DFT results

With DFT (PBEsol), we obtain for In$_{2}$Ga$_{3}$As$_{3}$Sb$_{2}$(100) (space group Imm2) (8.5 Å film) an electron affinity χ of 3.99 eV.
Calculations on a two-dimensional structure of CaSb$_{2}$F$_{12}$ (space group C2) (1 layer) with HSE06+D3(BJ) yield an electron affinity χ of 4.97 eV.
With r²SCAN+D3(BJ), we obtain for a two-dimensional structure of InSb$_{3}$STe$_{5}$ (space group Cm) (3 layers) (remark: doubtful) an electron affinity χ of 4.85 eV.
With HSE06+D3, we obtain for a two-dimensional structure of ordered Hf$_{0.4}$Zr$_{0.6}$Se$_{2}$ (space group C2/m) (1 layer) an electron affinity χ of 4.93 eV.